Calculated properties

clean (111) surface of copper, tetrakis(dimethylamido)hafnium adsorbed on a full inhibitor layer of 1,3-diisopropylimidazol-2-ylidene (bound by IiPr → IiPr*; 1.3 per nm²), less one molecule per cell,, slab cell with a surface area of 1.48 nm²
functional: r²SCAN+rVV10
d_min(N_molecule–Cu_surface): 2.06 Å
d_min(Hf_molecule–Cu_surface): 2.84 Å
Hf height of the precursor above the pristine layer's top heavy atom: -1.9 Å
net Bader charge of the adsorbed molecule: 0.02 e

amorphous SiO₂ with 4.1 OH per 100 Å² of surface, (1,3-cyclohexadiene)(methylcyclopentadienyl)iridium adsorbed on a full inhibitor layer of (dimethylamino)trimethylsilane (bound by SiMe3(NMe2) + H* → SiC3H9* + C2H7N; 2.8 per nm²), slab cell with a surface area of 1.45 nm²
functional: ωB97M-V//r²SCAN+rVV10
remark: not checked against measurements; one patch of a glass that a learned potential made; the slab has a lower form
molecular adsorption energy (negative if bound): -0.76 eV

clean (110) surface of tungsten, tetrakis(dimethylamido)molybdenum adsorbed on a full inhibitor layer of aniline (bound by aniline → C6H6N* + ½ H2; 2.7 per nm²), at a gas pressure of 10 Pa, in a 1.48 nm² simulation cell
functional: transition-state theory on optB88-vdW//r²SCAN+rVV10
remark: not checked against measurements; with estimated vibrations
common logarithm of the fraction of sites occupied by the intact molecule at equilibrium at 250 °C, disregarding reactions: -6.0

4H-SiC(0001), with one H on each top Si atom, reaction Si-H* + Hf(OtBu)4 → Si-OtBu* + HfH(OtBu)3 (Hf(OtBu)4 = tetrakis(tert-butoxo)hafnium), 1.56 nm² cell, gas at 10 Pa
functional: transition-state theory on optB88-vdW//r²SCAN+rVV10
remark: r2SCAN+rVV10 missed its lab check on sticking probabilities; a lower path may exist; on the hexagonally stacked one of this polytype's two terraces; with estimated vibrations
log10 of the rate constant from the adsorbed state in s⁻¹ at 250 °C: -19.0

amorphous Si₃N₄ with 4.3 NH₂ and 4.3 NH per 100 Å² of surface, reaction [C5H7O2]* + Ru(C6H6)(chd) → [C5H7O2]Ru(C6H6)* + chd (Ru(C6H6)(chd) = (benzene)(1,3-cyclohexadiene)ruthenium) at a full inhibitor layer of acetylacetone (enol) (bound by Hacac + NH2* → C5H7O2* + NH3; 3.4 per nm²), at a gas pressure of 10 Pa, in a 1.16 nm² simulation cell
functional: transition-state theory on rev-vdW-DF2//r²SCAN+rVV10
remark: not checked against measurements; from a constrained structure, not a true saddle; its edge-sharing tetrahedra may be unusually reactive; one patch of a glass that a learned potential made; the products lie above the transition state; the slab has a lower form; with estimated vibrations
decadic logarithm of the reaction probability per incident molecule at 250 °C: -26.9

O-precovered Ru(0001) (θ = 0.25 ML, hcp hollows, 2×2 structure), reaction Ru(EtCp)2 → C14H17Ru* + H* (by C-H scission, with the H going to the surface's O; Ru(EtCp)2 = bis(ethylcyclopentadienyl)ruthenium) at a full inhibitor layer of aniline (bound by aniline → C6H6N* + ½ H2; 4.0 per nm²), at a gas pressure of 10 Pa, in a 1.76 nm² simulation cell
functional: transition-state theory on optB88-vdW//r²SCAN+rVV10
remark: not checked against measurements; the inhibitors move aside, over an unknown barrier; with estimated vibrations
log10 of the rate constant from the adsorbed state in s⁻¹ at 250 °C: -8.8

amorphous HfO₂ with 6.7 OH per 100 Å² of surface, reaction O-H* + Si(nPr)Cl3 → O-Si(nPr)Cl2* + HCl (Si(nPr)Cl3 = trichloro(propyl)silane), slab cell with a surface area of 1.19 nm²
functional: optB88-vdW//r²SCAN+rVV10
remark: not checked against measurements; one patch of a glass that a learned potential made; other bonds change too
ΔEr for forming the adsorbed products from the non-interacting reactants: -1.22 eV
reaction energy including product desorption, relative to the separated reactants: -0.90 eV
desorption energy of the gaseous by-product: 0.32 eV

TiN(111), with a full layer of O in the places of the next N, and H on one O in three, reaction O-H* + Mo(NtBu)2(NMe2)2 → O-Mo(NtBu)2(NMe2)* + HNMe2 (with further changes of bonds; Mo(NtBu)2(NMe2)2 = bis(tert-butylimido)bis(dimethylamido)molybdenum), 1.62 nm² cell
functional: r²SCAN+rVV10
remark: not checked against measurements; other bonds change too
reaction energy including product desorption, relative to the separated reactants: -2.03 eV

amorphous MoO3 with 4.1 OH per nm² (a model of molybdenum's native oxide), reaction O-H* + Ru(tmm)(CO)3 → O-Ru(CO)3(tmm·H)* (Ru(tmm)(CO)3 = tricarbonyl(trimethylenemethane)ruthenium) at a full inhibitor layer of bis(dimethylamino)dimethylsilane (bound by SiMe2(NMe2)2 + H* → SiC4H12N* + C2H7N; 2.0 per nm²), 1.46 nm² cell
functional: rev-vdW-DF2//r²SCAN+rVV10
remark: not checked against measurements; a structure isn't fully relaxed; from a constrained structure, not a true saddle; one patch of a glass that a learned potential made
apparent activation energy relative to the separated reactants: 1.19 eV
energy barrier with respect to the adsorbed state: 1.63 eV
transition-state energy difference between the inhibited and uninhibited surfaces (inhibited − uninhibited, each at its best site): 1.01 eV

disordered RuO2 layer on Ru(0001), with 3.8 OH per nm² (a model of ruthenium's native oxide), reaction Ru(tmm)(CO)3 → Ru(tmm)(CO)2* + CO (Ru(tmm)(CO)3 = tricarbonyl(trimethylenemethane)ruthenium) at a full inhibitor layer of pyridine (bound by pyridine → pyridine*; 1.9 per nm²), 1.57 nm² cell
functional: optB88-vdW//r²SCAN+rVV10
remark: not checked against measurements; its electronic state is in doubt; one patch of a glass that a learned potential made; the reference layer relaxed to a lower form
reaction energy including product desorption, relative to the separated reactants: 0.50 eV

AlN(0001), with NH2 on three in four of the top Al atoms and NH3 on the rest, carrying the product of RuCpEt(CO)2 → Ru(C5H5)Et(CO)* + CO, reaction Ru(C5H5)Et(CO)* + H2 → Ru(C5H5)Et(CO)(H2) (which leaves the surface, with the co-reactant's H-H bond parted), at a gas pressure of 10 Pa, in a 1.00 nm² simulation cell
functional: transition-state theory on r²SCAN+rVV10
remark: not checked against measurements; the polar slab has an unscreened field; the precursor's own reaction is doubtful
log10(ν / s⁻¹) of the reaction out of the adsorbed state at 250 °C: 12.4
log10 of the rate constant from the adsorbed state in s⁻¹ at 250 °C: 6.0

wurtzite-type CoO(0001) surface with a bridging OH coverage of 5.7 nm⁻² (model of the native oxide of Co), reaction O-H* + MoO2Cl2 → O-MoO2Cl* + HCl at a full inhibitor layer of butylphosphonic acid (bound by BuPO3H2 → PC4H10O3* + H*; 2.8 per nm²), less one molecule per cell,, at a gas pressure of 10 Pa, in a 1.40 nm² simulation cell
functional: transition-state theory on rev-vdW-DF2//r²SCAN+rVV10
remark: not checked against measurements; this method nearly closes the oxide's gap; with estimated vibrations
Arrhenius parameter Ea for the rate constant from the adsorbed state at 400 °C: 0.68 eV
log10 of the rate constant from the adsorbed state in s⁻¹ at 400 °C: 7.3
base-10 logarithm of the reverse rate coefficient in s⁻¹ at 400 °C: 11.5
decadic logarithm of the reaction probability per incident molecule at 400 °C: 0.0

clean (111) surface of rhodium, reaction MoO2Cl2 → MoO2Cl* + Cl* at a full inhibitor layer of aniline (bound by aniline → C6H6N* + ½ H2; 3.0 per nm²), at a gas pressure of 10 Pa, in a 0.99 nm² simulation cell
functional: transition-state theory on rev-vdW-DF2//r²SCAN+rVV10
remark: not checked against measurements; its electronic state is in doubt; r2SCAN+rVV10's magnetism here may be an artefact; with estimated vibrations
log10 of the rate constant from the adsorbed state in s⁻¹ at 400 °C: 6.8

clean (111) surface of platinum, reaction Hf(NMe2)4 → C8H23HfN4* + H* (by C-H scission; Hf(NMe2)4 = tetrakis(dimethylamido)hafnium) at a full inhibitor layer of butylphosphonic acid (bound by BuPO3H2 → PC4H10O3* + ½ H2; 4.8 per nm²), less one molecule per cell,, at a gas pressure of 10 Pa, in a 1.67 nm² simulation cell
functional: transition-state theory on optB88-vdW//r²SCAN+rVV10
remark: not checked against measurements; the reference layer relaxed to a lower form; with estimated vibrations
log10 of the rate constant from the adsorbed state in s⁻¹ at 250 °C: -7.7

amorphous Al2O3 with 7.2 OH per nm², HfCl4 adsorbed on a full inhibitor layer of bis(dimethylamino)dimethylsilane (bound by SiMe2(NMe2)2 + H* → SiC4H12N* + C2H7N; 1.8 per nm²), 1.11 nm² cell
functional: transition-state theory on rev-vdW-DF2//r²SCAN+rVV10
remark: not checked against measurements; one patch of a glass that a learned potential made; the slab has a lower form; with estimated vibrations
log10 of the rate constant for non-dissociative desorption in s⁻¹ at 150 °C: 6.0
log10 of the rate constant for non-dissociative desorption in s⁻¹ at 250 °C: 8.2
log10 of the rate constant for non-dissociative desorption in s⁻¹ at 350 °C: 9.6

OH- and H-passivated Si(100)-(2×1) with one of each on every dimer and the OH groups lined up on a single side of the row, reaction Ru(dmbd)(CO)3 → Ru(dmbd)(CO)2* + CO (Ru(dmbd)(CO)3 = tricarbonyl(2,3-dimethylbutadiene)ruthenium), slab cell with a surface area of 1.18 nm²
functional: r²SCAN+rVV10
final-state (FS) bond length of the new Ru–O bond: 2.25 Å

clean NiAl(110), reaction Hf(OtBu)4 → Hf(OtBu)3* + OtBu* (Hf(OtBu)4 = tetrakis(tert-butoxo)hafnium), slab cell with a surface area of 0.92 nm²
functional: optB88-vdW//r²SCAN+rVV10
remark: not checked against measurements
ΔEr for forming the adsorbed products from the non-interacting reactants: -0.87 eV

(100)-oriented Ge substrate (2×1, every dimer atom bonded to one H) relative to an amorphous SiO₂ substrate (4.1 OH/nm²), initial uptake of Si2H6 with no inhibitor, p_precursor = 10 Pa
functional: transition-state theory on rev-vdW-DF2//r²SCAN+rVV10 (no better than guessing on published processes)
remark: this method missed its lab check on sticking probabilities; first steps on ideal surfaces, not a film's selectivity; one patch of a glass that a learned potential made; the slab has a lower form; this approach missed its lab check on selectivity
decadic logarithm of the rate of uptake on H-terminated Ge normalised to that on SiO₂ (400 °C): 0.2
decadic logarithm of the rate of uptake on H-terminated Ge normalised to that on SiO₂ (500 °C): 0.5
decadic logarithm of the rate of uptake on H-terminated Ge normalised to that on SiO₂ (600 °C): 0.7

Si0.5Ge0.5(100)-(2×1), with one H on each dimer atom, reaction Si-H* + GeCl4 → Si-GeCl3* + HCl, 1.22 nm² cell, gas at 10 Pa
functional: transition-state theory on r²SCAN+rVV10
remark: this method missed its lab check on sticking probabilities; one random arrangement of the alloy; other bonds change too; with estimated vibrations
log10(ν / s⁻¹) of the reaction out of the adsorbed state at 250 °C: 12.4
log10 of the rate constant from the adsorbed state in s⁻¹ at 250 °C: -2.9

hydroxylated rutile-type SnO₂(110) with 4.7 μ1-OH and 4.7 μ2-OH per nm², reaction O-H* + MoF6 → O-MoF5* + HF, at a gas pressure of 10 Pa, in a 1.29 nm² simulation cell
functional: transition-state theory on ωB97M-V//r²SCAN+rVV10
remark: not checked against measurements; other bonds change too; sensitive to the slab's thickness
Ea for desorption of the gaseous product (Arrhenius, 250 °C): 0.65 eV
log10 k in s⁻¹ for the product desorption step at 250 °C: 9.1

clean (110) surface of molybdenum, reaction Mo(CO)6 → Mo(CO)5* + CO* at a full inhibitor layer of (dimethylamino)dimethyl(octyl)silane (bound by SiMe2(nOct)(NMe2) → SiC12H28N* + ½ H2; 2.6 per nm²), slab cell with a surface area of 1.54 nm²
functional: optB88-vdW//r²SCAN+rVV10
remark: not checked against measurements; other bonds change too; the inhibitors move aside, over an unknown barrier; the top may be a constrained point on the way into the layer
apparent activation energy relative to the separated reactants: 2.99 eV
transition-state energy difference between the inhibited and uninhibited surfaces (inhibited − uninhibited, each at its best site): 7.30 eV